Calculations on NiSnF6 [R-3] (at 10 GPa) with WC+U yield a maximum spin magnetic moment on a single atom of 1.815 μB.
With r2SCAN+SOC, we obtain for LaEr2Ga [#123] a maximum spin magnetic moment on a single atom of 2.743 μB and a magnitude of the largest atomic orbital magnetic moment of 1.057 μB.
Calculations on manganese metasilicate (MnSiO3) [#148] (-0.8% (0001) biaxial strain) with r2SCAN meta-GGA yield a maximum spin magnetic moment on a single atom of 4.243 μB, an energy relative to the unstrained structure of 1.822 meV atom⁻¹ and an avg. in-plane stress (+ = tension) of -3.903 GPa.
Calculations on Mn2VO4 [#12] with HSE06 hybrid DFT (remark: not the ground state) yield a maximum spin magnetic moment on a single atom of 4.191 μB.
Calculations on CrSnO2 [#194] (+1.5% (11-20) biaxial strain) with DFT (PBEsol) yield a maximum spin magnetic moment on a single atom of 2.554 μB, an energy relative to the unstrained structure of 4.815 meV atom⁻¹ and an avg. in-plane stress (+ = tension) of 4.021 GPa.
Calculations on UNI [#129] with rVV10+SOC yield a maximum spin magnetic moment on a single atom of 1.686 μB and a magnitude of the largest atomic orbital magnetic moment of 1.797 μB.
With PBEsol+SOC, we obtain for KOsF6 [R-3m] a maximum spin magnetic moment on a single atom of 2.021 μB and a magnitude of the largest atomic orbital magnetic moment of 0.145 μB.
Calculations on MnHgCl2 [#12] (+2.4% (010) biaxial strain) with PBEsol+SOC yield a maximum spin magnetic moment on a single atom of 4.380 μB and a magnitude of the largest atomic orbital magnetic moment of 0.003 μB.
With HISS, we obtain for rhombohedral nickel trifluoride [#167] a maximum spin magnetic moment on a single atom of 1.171 μB.
With DD-r2SCANH, we obtain for NiSc2SiO6 [R-3] a maximum spin magnetic moment on a single atom of 1.743 μB.
With r2SCAN50, we obtain for CaMn2NAs [#63] a maximum spin magnetic moment on a single atom of 4.132 μB.
With HSE06 hybrid DFT, we obtain for RuCuBi2O6 [#146] (at a pressure of 6 GPa) (remark: not the ground state) a maximum spin magnetic moment on a single atom of 1.618 μB.
With LDA+U, we obtain for BaSrFeTaO6 [F-43m] (remark: not the ground state) a maximum spin magnetic moment on a single atom of 4.176 μB.
Calculations on CsRb2MnO4 [#82] with DFT (PBEsol) yield a maximum spin magnetic moment on a single atom of 1.458 μB.
Calculations on BaSrCaFeO5 [#44] with OFR2 (remark: doubtful: the k-mesh, or the interpolation on it, may be too coarse) yield a maximum spin magnetic moment on a single atom of 2.385 μB.
Calculations on MnS2 [R-3m] (+3.6% biaxial strain in the (0001) plane, other dimensions held) with optB88-vdW yield a maximum spin magnetic moment on a single atom of 2.974 μB. In the lab, unstrained MnS2 (Pa-3) shows an ordered moment of 5 μB (for Mn, 4.2 K).
With r2SCAN+rVV10, we obtain for CaMnSe2O8 [#12] a maximum spin magnetic moment on a single atom of 4.331 μB.
Calculations on CaMnF6 [R-3] (+1.5% biaxial strain in the (0001) plane, other dimensions held) with HISS yield a maximum spin magnetic moment on a single atom of 2.651 μB.
Calculations on AcCuF6 [#12] (at a pressure of 5 GPa) with DFT-LDA yield a maximum spin magnetic moment on a single atom of 1.043 μB.
With HISS, we obtain for CuC2N2Se2 [#2] a maximum spin magnetic moment on a single atom of 0.621 μB.
With HSE06 hybrid DFT, we obtain for CsLiMnTe2 [#119] (-0.8% (001) biaxial strain) (remark: not the ground state) a maximum spin magnetic moment on a single atom of 4.643 μB, an energy relative to the unstrained structure of 0.574 meV atom⁻¹ and an avg. in-plane stress (+ = tension) of -0.345 GPa.
With mTASK, we obtain for Rb2VBr4I2 [C2/m] a maximum spin magnetic moment on a single atom of 1.385 μB.
With HSE06+D3(BJ), we obtain for YTiBr6 [R3] a maximum spin magnetic moment on a single atom of 0.901 μB.
With PBEsol+SOC, we obtain for RbCeS2 [#166] (uniaxially strained by -1.2% along [1-100]) a maximum spin magnetic moment on a single atom of 0.864 μB and a magnitude of the largest atomic orbital magnetic moment of 0.689 μB.